Relaxed structures from a DFT study of these cases:
- an O vacancy with added F near the interface of SiO2 on GaN(1-100)
- an O vacancy near the interface of SiO2 on GaN(1-100)

They can include metastable forms and reference structures, such as a clean host or a free molecule. Learned potentials proposed many of the starting structures, and made any amorphous part.

A periodic cell (FGa80H4N80O70Si35, charge -1), relaxed in r2SCAN:
270
Lattice="12.7344 0 0 0 10.3688 0 -0.7418 0.9081 25.2844" pbc="T T T"
N 10.876 4.692 0.433
Ga 10.87 2.705 0.573
Ga 1.423 2.776 0.643
Ga 10.907 7.932 0.646
Ga 1.396 8.035 0.613
N 1.478 10.017 0.582
Ga 7.636 2.826 0.654
Ga 4.647 2.923 0.706
N 1.4 4.739 0.657
N 4.579 4.883 0.668
N 10.857 9.885 0.655
Ga 7.769 7.973 0.775
Ga 4.539 8.068 0.839
N 4.639 10.009 0.844
N 7.712 9.931 0.911
N 7.753 4.857 0.954
Ga 12.477 5.41 1.446
Ga 12.524 0.24 1.468
N 12.52 2.19 1.545
Ga 2.964 5.485 1.6
N 12.538 7.366 1.565
Ga 3.004 0.308 1.673
Ga 9.328 0.273 1.7
N 9.351 2.215 1.683
N 3.008 2.256 1.651
Ga 9.389 5.42 1.663
N 2.903 7.426 1.703
N 6.137 7.411 1.734
N 9.396 7.354 1.72
Ga 6.182 0.292 1.81
N 6.146 2.231 1.752
Ga 6.143 5.48 1.764
N 12.509 4.798 3.347
Ga 12.515 2.832 3.383
N 2.97 4.823 3.449
Ga 12.529 8.014 3.406
N 12.536 9.978 3.362
Ga 9.365 2.844 3.472
Ga 2.978 2.867 3.467
Ga 6.172 2.865 3.54
N 9.38 4.794 3.509
Ga 2.937 8.044 3.513
Ga 6.159 8.045 3.549
Ga 9.371 8.022 3.51
N 2.971 10.001 3.492
N 9.358 9.975 3.526
N 6.139 4.814 3.574
N 6.16 9.99 3.608
Ga 1.351 5.44 4.334
Ga 10.974 0.249 4.364
Ga 1.355 0.264 4.353
Ga 4.546 0.274 4.441
Ga 7.781 0.263 4.448
N 1.363 2.219 4.362
N 4.554 2.223 4.427
N 7.779 2.214 4.435
N 10.968 2.2 4.393
Ga 7.778 5.443 4.414
Ga 10.972 5.437 4.378
Ga 4.535 5.459 4.428
N 1.349 7.393 4.419
N 4.536 7.409 4.444
N 7.767 7.393 4.442
N 10.979 7.389 4.42
Ga 1.364 2.849 6.194
Ga 10.95 2.843 6.214
Ga 4.56 2.856 6.242
Ga 7.774 2.852 6.249
N 1.363 4.806 6.199
N 10.957 4.798 6.231
Ga 1.367 8.032 6.247
Ga 10.971 8.029 6.246
N 1.369 9.987 6.207
N 10.961 9.981 6.222
N 4.553 4.809 6.266
N 7.771 4.805 6.26
Ga 4.545 8.037 6.272
Ga 7.765 8.029 6.267
N 4.549 9.987 6.269
N 7.767 9.98 6.278
N 2.953 2.208 7.124
N 6.168 2.211 7.145
Ga 2.946 5.446 7.142
Ga 2.947 10.624 7.147
Ga 6.156 10.624 7.149
Ga 9.374 10.621 7.148
N -0.208 2.206 7.155
N 9.368 2.207 7.17
Ga -0.206 5.439 7.166
Ga 6.168 5.441 7.153
Ga 9.371 5.436 7.161
N -0.191 7.391 7.227
N 2.949 7.399 7.208
N 6.149 7.393 7.175
N 9.376 7.388 7.169
Ga -0.2 10.621 7.153
Ga 2.956 2.847 8.94
Ga -0.218 2.845 8.978
Ga 6.172 2.849 8.965
Ga 9.361 2.844 9.002
N -0.214 4.802 9.017
N 2.951 4.805 8.979
N 6.177 4.802 8.998
N 9.369 4.794 9.009
Ga 6.147 8.027 9.003
Ga 9.38 8.027 8.992
N -0.203 9.976 8.995
N 2.95 9.98 8.984
N 6.149 9.976 8.978
N 9.364 9.981 8.988
Ga -0.177 8.027 9.07
Ga 2.951 8.035 9.056
N 4.562 2.191 9.823
N 1.377 2.187 9.861
N 7.755 2.213 9.916
N 10.943 2.21 9.95
Ga 4.562 5.45 9.865
Ga 7.78 5.415 9.93
Ga 1.376 5.463 9.925
N 7.77 7.366 9.861
Ga 1.38 10.591 9.936
Ga 4.549 10.601 9.887
Ga 7.746 10.627 9.861
Ga 10.95 10.618 9.914
Ga 10.935 5.419 9.974
N 4.55 7.398 9.974
N 10.957 7.374 9.974
N 1.402 7.408 10.098
Ga 1.39 2.875 11.639
Ga 4.546 2.855 11.608
Ga 7.777 8.026 11.646
N 1.37 4.839 11.74
N 4.566 4.81 11.669
N 4.526 9.955 11.708
N 7.731 9.972 11.664
N 10.948 9.959 11.735
Ga 7.733 2.837 11.76
Ga 10.954 2.854 11.789
N 7.803 4.778 11.79
N 10.912 4.802 11.841
Ga 4.571 8.022 11.832
Ga 10.955 8.007 11.795
N 1.381 9.941 11.767
Ga 1.408 8.02 12.025
N 2.972 2.229 12.509
N 6.089 2.135 12.595
N -0.143 2.16 12.627
N 9.339 2.15 12.63
Ga 6.157 5.369 12.637
N 6.245 7.326 12.605
Ga 6.134 10.537 12.629
Ga 9.322 10.587 12.597
Ga 2.996 5.409 12.662
N 9.315 7.409 12.671
Ga -0.204 10.558 12.701
Ga 2.967 10.617 12.708
Ga -0.204 5.381 12.774
Ga 9.336 5.422 12.854
N -0.243 7.336 12.948
N 3.093 7.371 13.1
H 9.328 2.434 13.612
Si 2.973 2.848 14.159
Si 5.842 2.79 14.207
O 2.994 4.436 14.166
O 6.06 4.371 14.16
Si 6.349 7.96 14.249
O 6.069 9.532 14.164
O 9.153 9.775 14.195
H 2.895 10.29 14.186
Si 0.085 2.774 14.257
O -0.131 4.359 14.281
Si 9.198 8.18 14.268
O -0.263 9.642 14.288
Si 12.126 8.102 14.549
O 9.382 4.968 14.641
O 1.568 2.316 14.782
O 4.378 2.309 14.77
O 5.185 7.064 14.939
Si 3.607 7.481 14.875
O 7.803 7.606 14.899
O 10.581 7.744 14.962
O 6.946 2.028 15.09
O 11.679 1.954 15.057
O 3.676 8.914 15.673
O 2.769 6.467 15.812
O 0.124 7.475 15.836
Si 9.324 4.629 16.22
Si 11.396 2.281 16.612
Si 7.226 2.459 16.621
O 7.94 3.887 16.606
O 10.505 3.605 16.656
O 8.092 1.258 17.216
O 10.688 1.032 17.336
O 0.102 2.535 17.287
O 9.438 5.823 17.305
Si 3.858 9.137 17.286
O 5.845 2.57 17.432
Si 2.712 6.413 17.447
Si 0.004 7.588 17.463
O 2.714 10.226 17.648
O 0.275 9.15 17.8
O 3.613 7.666 17.935
O 1.187 6.593 17.957
O 5.241 9.617 18.001
O 3.317 5.072 18.097
Si 9.318 0.983 18.195
O 11.376 7.187 18.212
Si 1.438 9.926 18.604
Si 10.004 6.454 18.683
O 9.166 9.896 18.8
Si 0.436 2.434 18.865
Si 5.573 2.559 19.021
O 0.915 0.937 19.232
O 3.994 2.779 19.23
O 1.517 3.535 19.217
O 8.841 7.43 19.244
O 9.344 2.128 19.343
Si 3.013 4.05 19.324
Si 5.622 9.937 19.578
O 5.998 1.141 19.667
O 11.862 2.843 19.681
O 6.408 3.786 19.666
O 1.944 8.893 19.717
Si 8.559 8.876 19.886
O 10.328 5.49 19.966
O 6.952 9.113 20.044
Si 10.558 2.281 20.421
O 4.332 9.665 20.544
O 3.154 4.721 20.776
O 10.907 0.803 20.925
Si 3.038 8.713 20.887
O 3.683 7.243 20.958
Si 6.672 4.355 21.161
O 8.118 5.036 21.293
O 9.42 9.046 21.263
Si 9.734 4.938 21.39
O 10.132 3.37 21.519
O 5.556 5.462 21.527
Si 3.976 5.809 21.62
O 12.085 8.907 21.768
Si 10.74 9.835 21.821
F 6.569 3.071 22.062
O 2.098 8.967 22.171
O 10.319 5.699 22.725
Si 0.612 9.21 22.789
O 0.394 10.814 23.055
O 3.442 5.826 23.153
O 10.632 10.394 23.325
O 8.282 10.815 23.808
O 2.669 11.127 23.839
O 8.143 6.205 23.857
O 5.48 11.067 23.912
Si 9.737 6.372 24.111
O 5.611 7.032 24.129
Si 1.143 1.232 24.231
O 0.487 8.386 24.17
Si 9.776 0.984 24.28
O 10.17 2.543 24.345
O 0.839 2.799 24.332
O 10.157 7.893 24.35
O 5.957 4.531 24.351
Si 4.043 6.67 24.397
Si 6.963 1.062 24.527
Si 4.049 1.246 24.501
O 3.962 2.827 24.51
Si 6.71 5.903 24.512
O 7.383 2.567 24.643
O 3.388 8.117 24.57
H 7.23 8.589 24.58
H 0.696 6.009 24.984

A periodic cell (FGa80H4N80O70Si35, net moment 1 μB), relaxed in r2SCAN:
270
Lattice="12.7344 0 0 0 10.3688 0 -0.7418 0.9081 25.2844" pbc="T T T"
N 10.883 4.683 0.409
Ga 10.9 2.711 0.6
N 4.56 4.819 0.598
Ga 1.385 8.012 0.635
N 1.462 9.998 0.616
Ga 1.397 2.764 0.677
N 7.701 4.576 0.676
N 1.385 4.718 0.662
Ga 10.926 7.909 0.656
Ga 7.729 7.988 0.708
N 10.875 9.864 0.669
Ga 4.585 2.859 0.797
Ga 4.546 8.039 0.826
Ga 7.728 2.665 0.938
N 4.606 9.992 0.87
N 7.695 9.952 0.948
Ga 12.523 0.213 1.513
Ga 9.323 5.335 1.534
Ga 12.471 5.395 1.469
N 12.509 2.164 1.576
Ga 6.159 5.395 1.637
Ga 2.959 5.45 1.586
N 9.335 7.283 1.629
N 12.537 7.345 1.598
Ga 9.353 0.183 1.735
Ga 2.973 0.261 1.715
N 9.401 2.129 1.726
N 2.973 2.212 1.683
N 6.152 7.337 1.696
N 2.916 7.39 1.684
N 6.105 2.183 1.83
Ga 6.142 0.243 1.86
N 12.49 4.76 3.346
Ga 12.5 2.799 3.415
N 9.333 4.749 3.409
N 2.958 4.785 3.429
Ga 12.516 7.982 3.431
N 12.519 9.946 3.387
Ga 2.954 2.831 3.503
Ga 9.361 2.797 3.518
N 6.139 4.776 3.483
Ga 9.339 7.946 3.468
Ga 2.929 7.998 3.511
Ga 6.149 7.973 3.531
N 9.345 9.902 3.537
N 2.95 9.956 3.517
Ga 6.139 2.828 3.604
N 6.137 9.921 3.63
Ga 1.337 5.404 4.333
Ga 10.929 5.395 4.34
Ga 1.338 0.226 4.382
Ga 10.953 0.199 4.388
N 1.345 2.181 4.379
N 7.764 2.162 4.445
N 10.95 2.156 4.41
Ga 4.535 5.419 4.394
Ga 7.756 5.397 4.382
N 7.754 7.341 4.425
N 10.942 7.343 4.394
N 1.34 7.354 4.416
N 4.528 7.362 4.429
Ga 4.527 0.224 4.467
Ga 7.762 0.203 4.459
N 4.526 2.178 4.454
Ga 1.343 2.813 6.215
Ga 10.922 2.807 6.233
N 1.341 4.769 6.186
N 4.543 4.773 6.232
N 7.748 4.762 6.223
N 10.914 4.763 6.192
Ga 10.934 7.986 6.237
N 1.346 9.949 6.221
N 10.931 9.939 6.229
Ga 4.537 2.819 6.269
Ga 7.753 2.809 6.266
Ga 1.348 7.995 6.251
Ga 4.53 7.995 6.268
Ga 7.746 7.988 6.261
N 4.528 9.944 6.282
N 7.745 9.938 6.282
N 2.932 2.173 7.137
Ga 2.93 5.41 7.125
Ga 6.152 5.406 7.138
Ga 12.492 5.405 7.138
N 6.148 2.173 7.156
N 9.34 2.171 7.183
N 12.499 2.169 7.151
Ga 9.339 5.4 7.152
N 2.932 7.361 7.195
N 6.134 7.355 7.164
N 9.348 7.351 7.169
N 12.511 7.356 7.205
Ga 2.927 10.588 7.161
Ga 6.136 10.585 7.162
Ga 9.346 10.583 7.165
Ga 12.506 10.584 7.161
Ga -0.253 2.814 8.974
Ga 2.937 2.814 8.957
Ga 6.151 2.819 8.982
Ga 9.323 2.815 9.021
N -0.257 4.771 8.978
N 2.927 4.772 8.958
N 6.16 4.772 8.976
N 9.333 4.766 8.996
Ga 2.926 8.003 9.047
Ga 6.128 7.997 9
Ga 9.35 7.997 9.002
N -0.238 9.944 8.992
N 2.928 9.947 8.988
N 6.127 9.945 8.985
N 9.328 9.951 8.998
Ga -0.214 7.997 9.057
N 1.343 2.151 9.841
N 4.548 2.159 9.843
Ga 4.542 5.421 9.839
N 10.91 2.183 9.945
Ga 1.333 5.436 9.88
Ga 7.75 5.39 9.934
N 7.741 7.343 9.874
Ga 1.349 10.557 9.928
Ga 4.526 10.571 9.896
Ga 7.715 10.605 9.884
Ga 10.918 10.59 9.918
N 7.721 2.193 9.951
Ga 10.904 5.397 9.959
N 4.528 7.37 9.955
N 10.93 7.35 9.976
N 1.366 7.378 10.065
Ga 4.544 2.83 11.635
Ga 1.341 2.854 11.611
N 4.559 4.777 11.632
N 1.3 4.807 11.683
Ga 7.743 8.019 11.663
N 4.497 9.939 11.72
N 10.914 9.938 11.734
N 7.69 9.965 11.688
Ga 7.695 2.822 11.81
Ga 10.916 2.839 11.782
N 7.767 4.766 11.797
N 10.877 4.788 11.816
Ga 4.54 8 11.812
Ga 10.931 7.99 11.809
N 1.351 9.91 11.753
Ga 1.369 7.984 11.998
N 2.932 2.244 12.477
N -0.183 2.141 12.601
N 9.314 2.135 12.648
Ga 2.949 5.342 12.551
Ga 6.119 5.374 12.63
N 6.204 7.331 12.62
Ga 9.296 10.569 12.613
N 6.069 2.136 12.712
N 9.287 7.405 12.677
Ga -0.232 10.543 12.687
Ga 6.095 10.543 12.663
Ga 2.926 10.633 12.679
Ga -0.242 5.371 12.762
Ga 9.314 5.424 12.832
N -0.261 7.325 12.973
N 3.037 7.27 12.984
H 9.338 2.415 13.632
Si 2.886 2.856 14.132
O 2.884 4.444 14.097
Si 0.019 2.758 14.234
O 5.957 4.429 14.17
O 6.016 9.541 14.196
O 9.121 9.757 14.209
H 2.82 10.489 14.169
Si 5.75 2.852 14.315
O -0.211 4.34 14.259
Si 6.297 7.964 14.274
Si 9.174 8.161 14.286
O -0.298 9.658 14.279
O 9.422 5.031 14.618
Si 12.118 8.123 14.588
Si 3.477 7.356 14.734
O 1.495 2.313 14.764
O 4.268 2.359 14.804
O 5.085 7.125 14.941
O 7.761 7.598 14.902
O 11.612 1.92 15.015
O 10.572 7.743 14.975
O 3.227 8.854 15.297
O 6.728 2.214 15.395
O 2.776 6.371 15.807
O 0.153 7.619 15.913
Si 9.36 4.72 16.199
Si 11.332 2.257 16.566
O 10.354 3.51 16.603
O 7.895 4.184 16.614
O 5.328 9.891 16.637
Si 7.239 2.737 16.834
Si 3.795 9.305 16.752
O 8.195 1.518 17.218
O 0.012 2.661 17.206
O 9.711 5.895 17.259
O 10.731 0.985 17.355
Si 2.875 6.574 17.428
O 2.826 10.449 17.352
Si 0.171 7.733 17.545
O 3.73 7.946 17.664
O 6.169 2.962 18.005
O 1.371 6.747 18.013
O 0.543 9.251 17.967
Si 9.352 1.076 18.205
O 3.577 5.33 18.182
O 11.534 7.355 18.3
Si 1.731 10.192 18.527
Si 0.515 2.634 18.734
Si 10.165 6.56 18.658
O 9.016 10.03 18.829
O 1.605 3.782 18.855
O 1.129 1.194 19.083
O 8.954 7.51 19.168
O 9.498 2.223 19.341
Si 3.075 4.223 19.265
Si 5.595 2.542 19.442
O 4.036 2.937 19.363
O 5.729 0.936 19.602
O 12.036 2.957 19.73
O 2.54 9.501 19.711
O 10.449 5.587 19.945
Si 8.606 8.902 19.888
O 7.012 9.015 20.221
Si 10.706 2.371 20.414
O 6.335 3.292 20.698
Si 6.005 10.182 20.73
O 3.009 4.837 20.751
O 3.554 7.364 20.812
O 11.033 0.882 20.928
Si 3.185 8.906 21.035
O 8.173 5.163 21.135
O 5.488 5.709 21.175
O 9.506 9.098 21.229
Si 9.787 5.017 21.322
O 4.605 9.656 21.334
O 10.203 3.457 21.493
Si 6.679 4.658 21.512
Si 3.906 5.951 21.467
O 12.088 8.924 21.8
Si 10.789 9.91 21.8
F 6.824 10.955 21.834
O 2.047 8.99 22.158
O 10.341 5.736 22.702
Si 0.599 9.203 22.826
O 3.459 5.877 23.037
O 6.678 4.606 23.144
O 0.354 10.797 23.127
O 10.571 10.452 23.3
O 8.254 6.551 23.912
O 8.249 10.965 23.934
O 2.643 11.2 23.865
O 5.423 11.01 23.982
Si 9.861 6.442 24.09
O 5.628 6.775 24.091
Si 6.886 5.794 24.219
O 0.545 8.356 24.196
Si 9.776 1.013 24.314
Si 1.107 1.236 24.274
Si 4.034 6.627 24.339
O 10.098 2.583 24.375
O 0.792 2.8 24.366
O 10.404 7.912 24.361
Si 4.028 1.265 24.543
O 4.065 2.862 24.546
O 3.503 8.115 24.523
H 7.017 8.686 24.486
Si 6.874 1.119 24.583
O 6.964 2.696 24.664
H 0.672 5.975 24.984

A periodic cell (FGa80H4N80O70Si35, net moment 1 μB), relaxed in r2SCAN:
270
Lattice="12.7344 0 0 0 10.3688 0 -0.7418 0.9081 25.2844" pbc="T T T"
N 10.884 4.719 0.41
Ga 10.901 2.747 0.592
N 4.563 4.852 0.639
Ga 10.925 7.951 0.649
Ga 1.383 8.052 0.619
N 10.847 9.907 0.648
N 1.461 10.04 0.599
Ga 1.401 2.803 0.679
N 7.702 4.628 0.701
N 1.389 4.758 0.667
Ga 7.733 8.036 0.692
Ga 4.587 2.894 0.804
Ga 4.54 8.072 0.808
N 4.618 10.026 0.827
Ga 7.728 2.716 0.942
N 7.695 10.007 0.901
Ga 12.518 0.25 1.495
Ga 9.33 5.379 1.544
Ga 12.474 5.435 1.467
N 12.508 2.2 1.57
Ga 2.958 5.49 1.601
N 9.335 7.327 1.626
N 12.537 7.386 1.592
Ga 9.343 0.227 1.725
Ga 2.982 0.293 1.693
N 2.976 2.243 1.684
N 9.402 2.171 1.723
Ga 6.162 5.442 1.656
N 2.912 7.431 1.681
N 6.154 7.386 1.684
Ga 6.144 0.28 1.837
N 6.108 2.219 1.831
N 12.502 4.796 3.346
Ga 12.51 2.834 3.412
N 2.967 4.819 3.438
N 9.346 4.787 3.416
Ga 12.527 8.017 3.426
N 12.527 9.982 3.373
Ga 9.371 2.834 3.519
Ga 2.964 2.864 3.503
N 6.15 4.813 3.496
Ga 2.937 8.036 3.508
Ga 6.156 8.012 3.523
Ga 9.348 7.982 3.465
N 9.35 9.94 3.526
N 2.965 9.992 3.501
Ga 6.148 2.864 3.606
N 6.148 9.96 3.611
Ga 1.348 5.438 4.34
Ga 10.944 5.429 4.345
Ga 10.963 0.233 4.38
Ga 1.351 0.259 4.372
N 1.354 2.215 4.379
N 7.775 2.198 4.445
N 10.962 2.19 4.409
Ga 7.768 5.433 4.39
Ga 4.545 5.453 4.402
N 1.351 7.39 4.416
N 4.538 7.398 4.426
N 7.761 7.377 4.42
N 10.954 7.379 4.39
Ga 7.77 0.239 4.454
Ga 4.539 0.258 4.458
N 4.536 2.212 4.456
Ga 1.363 2.844 6.217
Ga 10.945 2.838 6.235
N 1.364 4.799 6.192
N 4.56 4.804 6.238
N 7.765 4.794 6.23
N 10.94 4.794 6.197
Ga 10.957 8.017 6.234
N 1.369 9.982 6.213
N 10.954 9.971 6.223
Ga 7.771 2.84 6.269
Ga 4.555 2.85 6.272
Ga 1.37 8.026 6.252
Ga 4.547 8.027 6.268
Ga 7.76 8.019 6.258
N 4.547 9.976 6.274
N 7.762 9.97 6.277
N 2.951 2.202 7.143
Ga 2.953 5.44 7.137
Ga 6.168 5.435 7.148
Ga 12.52 5.434 7.148
N 6.166 2.203 7.16
N 9.362 2.199 7.181
N 12.522 2.199 7.157
Ga 9.361 5.429 7.151
N -0.199 7.386 7.205
N 2.953 7.392 7.202
N 6.149 7.385 7.168
N 9.367 7.38 7.156
Ga -0.204 10.612 7.16
Ga 2.949 10.617 7.162
Ga 6.153 10.615 7.162
Ga 9.367 10.612 7.158
Ga -0.217 2.841 8.983
Ga 2.966 2.842 8.963
Ga 6.174 2.845 8.988
Ga 9.354 2.839 9.02
N -0.215 4.798 8.991
N 2.961 4.8 8.969
N 6.177 4.798 8.987
N 9.361 4.79 8.993
Ga 6.146 8.022 9.007
Ga 9.375 8.022 8.987
N -0.199 9.97 8.993
N 2.96 9.975 8.991
N 6.151 9.971 8.984
N 9.362 9.977 8.99
Ga -0.176 8.022 9.058
Ga 2.96 8.03 9.059
N 1.379 2.181 9.859
N 4.572 2.188 9.856
N 7.751 2.214 9.944
N 10.942 2.205 9.945
Ga 4.566 5.446 9.871
Ga 7.775 5.412 9.929
Ga 1.377 5.46 9.907
N 7.769 7.364 9.859
Ga 1.385 10.585 9.94
Ga 4.555 10.597 9.907
Ga 7.745 10.628 9.874
Ga 10.953 10.615 9.914
Ga 10.935 5.417 9.951
N 4.553 7.395 9.983
N 10.956 7.372 9.95
N 1.405 7.404 10.081
Ga 1.398 2.872 11.635
Ga 7.779 8.036 11.646
Ga 4.567 2.85 11.653
N 1.374 4.835 11.716
N 4.575 4.807 11.674
N 4.538 9.959 11.726
N 7.732 9.981 11.673
N 10.959 9.96 11.731
Ga 7.729 2.838 11.803
Ga 10.958 2.851 11.785
N 7.797 4.78 11.786
N 10.915 4.799 11.806
Ga 10.962 8.011 11.771
N 1.396 9.938 11.766
Ga 4.579 8.026 11.852
Ga 1.417 8.017 12.018
N 2.972 2.231 12.521
N -0.138 2.154 12.616
N 9.35 2.153 12.645
Ga 2.997 5.417 12.647
N 6.256 7.335 12.615
Ga 9.333 10.588 12.597
N 6.104 2.141 12.695
Ga -0.203 5.375 12.743
Ga 6.16 5.377 12.651
N 9.327 7.425 12.651
Ga 6.143 10.547 12.662
Ga -0.191 10.55 12.706
Ga 2.974 10.618 12.724
Ga 9.345 5.443 12.806
N -0.24 7.325 12.898
N 3.104 7.365 13.121
H 9.365 2.429 13.629
Si 0.085 2.779 14.241
Si 2.941 2.871 14.164
O 6.034 4.4 14.18
O 2.94 4.458 14.153
O 6.088 9.541 14.189
O 9.173 9.778 14.193
H 2.904 10.286 14.201
Si 5.802 2.826 14.308
O -0.156 4.358 14.252
Si 6.376 7.97 14.26
Si 9.225 8.183 14.259
O -0.209 9.605 14.276
Si 12.158 8.065 14.509
O 9.416 5.039 14.583
O 1.553 2.324 14.794
O 4.319 2.352 14.819
Si 3.632 7.456 14.907
O 7.833 7.61 14.897
O 10.612 7.751 14.944
O 5.218 7.082 14.96
O 11.731 1.93 15.065
O 6.755 2.097 15.355
O 0.176 7.332 15.73
O 3.658 8.897 15.704
O 2.878 6.414 15.883
Si 9.328 4.693 16.152
O 10.379 3.53 16.535
O 7.886 4.086 16.534
Si 11.403 2.316 16.593
Si 7.309 2.613 16.782
O 8.339 1.429 17.087
O 9.565 5.863 17.244
O 10.858 0.987 17.329
Si 0.091 7.542 17.35
Si 3.85 9.151 17.306
O -0.004 2.822 17.35
Si 2.783 6.381 17.516
O 0.395 9.124 17.523
O 2.766 10.288 17.694
O 1.227 6.541 17.933
O 6.28 2.755 17.991
O 3.588 7.706 18.005
O 5.25 9.609 18.035
Si 9.466 1.085 18.149
O 3.445 5.098 18.23
O 11.464 7.267 18.153
Si 1.377 9.969 18.47
Si 10.087 6.549 18.603
O 9.149 10.066 18.841
Si 0.46 2.516 18.867
O 0.716 0.935 19.034
O 1.762 3.357 19.13
O 8.925 7.557 19.11
O 9.658 2.346 19.156
O 4.283 2.761 19.293
Si 3.216 3.939 19.36
Si 5.903 2.485 19.549
Si 5.527 9.698 19.643
O 1.731 8.985 19.68
Si 8.587 8.948 19.835
F 7.431 1.665 19.86
O 12.088 2.975 19.942
O 10.391 5.626 19.923
O 6.963 9.071 20.028
O 5.537 0.92 20.131
Si 10.652 2.442 20.434
O 4.265 9.231 20.539
O 6.251 3.576 20.719
O 3.018 7.029 20.848
Si 2.777 8.608 20.821
O 3.262 4.5 20.875
O 10.832 0.939 20.968
O 8.114 5.409 21.157
O 9.403 9.101 21.239
Si 9.71 5.112 21.312
O 5.428 5.985 21.264
O 10.015 3.521 21.448
Si 6.622 4.897 21.536
Si 3.823 5.835 21.539
O 12.027 8.997 21.776
Si 10.69 9.933 21.803
O 2.018 9.061 22.158
O 10.317 5.778 22.697
Si 0.546 9.272 22.804
O 3.451 5.804 23.126
O 0.322 10.869 23.108
O 6.641 4.726 23.158
O 10.533 10.439 23.323
O 2.633 0.888 23.837
O 8.212 11.067 23.823
O 8.249 6.621 23.947
O 5.429 11.095 23.886
Si 9.856 6.481 24.096
O 5.607 6.858 24.157
O 0.501 8.424 24.174
Si 9.744 1.056 24.29
Si 1.098 1.289 24.256
Si 6.872 5.881 24.258
O 10.096 2.62 24.361
O 0.788 2.853 24.362
Si 4.016 6.641 24.377
O 10.417 7.943 24.363
Si 6.861 1.198 24.542
Si 4.028 1.316 24.499
O 4.063 2.911 24.545
O 3.441 8.118 24.527
H 7.048 8.752 24.468
O 6.955 2.773 24.654
H 0.682 6.011 24.988
